{"formula": "rutile GeO2 (P42/mnm) with Mo on 2.08% of the Ge sites (7.5×10²⁰ cm⁻³)", "case": "periodic array of neutral dopants, at the undoped r2SCAN lattice, no spin-orbit coupling", "xc": "LAK on r2SCAN geometries", "remark": "not checked against measurements", "share of the conduction band edge on Mo [%]": 0.3, "spin splitting of the conduction band edge (minority minus majority) [eV]": 0.007}